DFT results

Compound; Symmetry; Method; Remark; Result; experiment
PdH6C4O4 (palladium acetate); No. 11; r2SCAN+rVV10; -; "dE_g/dP -113 meV/GPa; computed bandgap volume deformation potential αV 1.10 eV; computed V(∂Eg^dir/∂V) 1.16 eV; bulk modulus (K) 9.8 GPa"; -
C14H8AuFeN7; No. 12; r2SCAN+rVV10; -; "dE_g/dP -27.9 meV/GPa; computed bandgap volume deformation potential αV 0.50 eV; computed V(∂Eg^dir/∂V) 0.70 eV; bulk modulus (K) 18.0 GPa"; -
VCsP2O7; No. 14; r2SCAN+U; -; "dE_g/dP 8.0 meV/GPa; computed bandgap volume deformation potential αV -0.50 eV; computed V(∂Eg^dir/∂V) -0.37 eV; d(log moment)/d(log volume) 0.04; bulk modulus (K) 62.9 GPa"; -
HgMg2Se3; No. 9; r2SCAN+rVV10; -; "dE_g/dP 63.5 meV/GPa; computed bandgap volume deformation potential αV -3.25 eV; computed V(∂Eg^dir/∂V) -3.25 eV; bulk modulus (K) 51.2 GPa"; -
NaBiSeS; R3m; r2SCAN+rVV10; -; "dE_g/dP 17.1 meV/GPa; computed bandgap volume deformation potential αV -0.73 eV; computed V(∂Eg^dir/∂V) 0.78 eV; bulk modulus (K) 42.8 GPa"; -
HfLa2CaO6; No. 146; DFT (r2SCAN); -; "dE_g/dP 27.1 meV/GPa; computed bandgap volume deformation potential αV -2.87 eV; computed V(∂Eg^dir/∂V) -1.56 eV; bulk modulus (K) 106 GPa"; -
Mn3Sr5O12F; No. 176; r2SCAN+U; -; "dE_g/dP 6.4 meV/GPa; computed bandgap volume deformation potential αV -0.50 eV; computed V(∂Eg^dir/∂V) -0.48 eV; d(log moment)/d(log volume) 0.13; bulk modulus (K) 77.3 GPa"; -
ScGeTaO6; No. 102; DFT (r2SCAN); -; "dE_g/dP 5.3 meV/GPa; computed bandgap volume deformation potential αV -1.18 eV; computed V(∂Eg^dir/∂V) -1.18 eV; bulk modulus (K) 222 GPa"; -
RbVO(PO4) (rubidium vanadyl phosphate); No. 19; r2SCAN+U; -; "dE_g/dP 7.5 meV/GPa; computed bandgap volume deformation potential αV -0.28 eV; computed V(∂Eg^dir/∂V) -0.30 eV; d(log moment)/d(log volume) 0.07; bulk modulus (K) 37.5 GPa"; -
CrV2O6; Pc; r2SCAN+U; -; "dE_g/dP -20.0 meV/GPa; computed bandgap volume deformation potential αV 3.40 eV; computed V(∂Eg^dir/∂V) 3.08 eV; d(log moment)/d(log volume) 0.12; bulk modulus (K) 170 GPa"; -
stannite copper cobalt germanium sulfide; -; DFT (r2SCAN); -; "dE_g/dP -16.3 meV/GPa; computed bandgap volume deformation potential αV 1.37 eV; computed V(∂Eg^dir/∂V) -0.11 eV; d(log moment)/d(log volume) 0.24; bulk modulus (K) 83.8 GPa"; -
ZnMnC2O6; No. 148; r2SCAN+U; -; "dE_g/dP -14.0 meV/GPa; computed bandgap volume deformation potential αV 1.65 eV; computed V(∂Eg^dir/∂V) 1.64 eV; d(log moment)/d(log volume) 0.04; bulk modulus (K) 118 GPa"; -
NdMoReO8; P21/c; DFT (r2SCAN); 4f levels left out; "dE_g/dP 61.0 meV/GPa; computed bandgap volume deformation potential αV -1.52 eV; computed V(∂Eg^dir/∂V) -1.56 eV; bulk modulus (K) 25.0 GPa"; -
AlAsO4; Cmmm; DFT (r2SCAN); -; "dE_g/dP 36.3 meV/GPa; computed bandgap volume deformation potential αV -8.20 eV; computed V(∂Eg^dir/∂V) -8.20 eV; bulk modulus (K) 226 GPa"; AlAsO4 (trigonal, P3121): bulk modulus = 36 GPa
Sn2MgF6; No. 14; DFT (r2SCAN); -; "dE_g/dP -110 meV/GPa; computed bandgap volume deformation potential αV 0.99 eV; computed V(∂Eg^dir/∂V) 0.26 eV; bulk modulus (K) 9.0 GPa"; -
Ag3PS3; No. 161; DFT (r2SCAN); -; "dE_g/dP -86.2 meV/GPa; computed bandgap volume deformation potential αV 2.62 eV; computed V(∂Eg^dir/∂V) 1.48 eV; bulk modulus (K) 30.4 GPa"; -
Ca2RuP4; P21/c; DFT (r2SCAN); -; "dE_g/dP -24.5 meV/GPa; computed bandgap volume deformation potential αV 2.18 eV; computed V(∂Eg^dir/∂V) 1.55 eV; bulk modulus (K) 88.9 GPa"; -
MgCl2·2H2O; C2/m; r2SCAN+rVV10; -; "dE_g/dP 84.6 meV/GPa; computed bandgap volume deformation potential αV -2.01 eV; computed V(∂Eg^dir/∂V) -2.01 eV; bulk modulus (K) 23.8 GPa"; -
carbon nitride imide (C2HN3); -; DFT (r2SCAN); -; "dE_g/dP -2.2 meV/GPa; computed bandgap volume deformation potential αV 0.60 eV; computed V(∂Eg^dir/∂V) 1.69 eV; bulk modulus (K) 273 GPa"; bulk modulus = 258 GPa (defect wurtzite)
Li3NaSi6; No. 62; DFT (r2SCAN); -; "dE_g/dP -19.6 meV/GPa; computed bandgap volume deformation potential αV 1.03 eV; computed V(∂Eg^dir/∂V) 0.81 eV; bulk modulus (K) 52.8 GPa"; -
RbLiMgS2; I-4m2; DFT (r2SCAN); -; "dE_g/dP 154 meV/GPa; computed bandgap volume deformation potential αV -4.26 eV; computed V(∂Eg^dir/∂V) -4.63 eV; bulk modulus (K) 27.7 GPa"; -
GaCu4La; No. 216; DFT (r2SCAN); -; "dE_g/dP -12.6 meV/GPa; computed bandgap volume deformation potential αV 1.31 eV; computed V(∂Eg^dir/∂V) -0.87 eV; bulk modulus (K) 104 GPa"; -
MgBa2P2; No. 36; r2SCAN+rVV10; -; "dE_g/dP -24.2 meV/GPa; computed bandgap volume deformation potential αV 1.02 eV; computed V(∂Eg^dir/∂V) 0.58 eV; bulk modulus (K) 41.9 GPa"; -
YLaTe3; No. 63; r2SCAN+rVV10; -; "dE_g/dP -50.5 meV/GPa; computed bandgap volume deformation potential αV 2.65 eV; computed V(∂Eg^dir/∂V) 1.74 eV; bulk modulus (K) 52.4 GPa"; -
CrSbO4; Cmmm; r2SCAN+U; -; "dE_g/dP 18.1 meV/GPa; computed bandgap volume deformation potential αV -3.96 eV; computed V(∂Eg^dir/∂V) -3.98 eV; d(log moment)/d(log volume) 0.15; bulk modulus (K) 218 GPa"; -
C8H7EuO9S; P-1; r2SCAN+rVV10; -; "dE_g/dP 33.7 meV/GPa; computed bandgap volume deformation potential αV -0.91 eV; computed V(∂Eg^dir/∂V) -0.92 eV; d(log moment)/d(log volume) 0.12; bulk modulus (K) 27.1 GPa"; -
MoWSeS3; No. 156; r2SCAN+rVV10; -; "dE_g/dP -26.5 meV/GPa; computed bandgap volume deformation potential αV 1.08 eV; computed V(∂Eg^dir/∂V) -1.69 eV; bulk modulus (K) 40.6 GPa"; -
Ba2H3F18AsB2; No. 194; DFT (r2SCAN); -; "dE_g/dP -48.4 meV/GPa; computed bandgap volume deformation potential αV 1.36 eV; computed V(∂Eg^dir/∂V) 1.36 eV; bulk modulus (K) 28.2 GPa"; -
SrF4; C2/m; DFT (r2SCAN); -; "dE_g/dP -137 meV/GPa; computed bandgap volume deformation potential αV 2.40 eV; computed V(∂Eg^dir/∂V) 2.13 eV; bulk modulus (K) 17.5 GPa"; -
Ag2SrGeO4; No. 23; DFT (r2SCAN); -; "dE_g/dP -15.9 meV/GPa; computed bandgap volume deformation potential αV 1.35 eV; computed V(∂Eg^dir/∂V) 0.94 eV; bulk modulus (K) 84.6 GPa"; -
C7H5NO5Pb; P21/c; r2SCAN+rVV10; -; "dE_g/dP -125 meV/GPa; computed bandgap volume deformation potential αV 3.28 eV; computed V(∂Eg^dir/∂V) 3.03 eV; bulk modulus (K) 26.3 GPa"; -
Sn2Se3S; No. 6; r2SCAN+rVV10; -; "dE_g/dP -31.8 meV/GPa; computed bandgap volume deformation potential αV 0.78 eV; computed V(∂Eg^dir/∂V) 0.76 eV; bulk modulus (K) 24.6 GPa"; -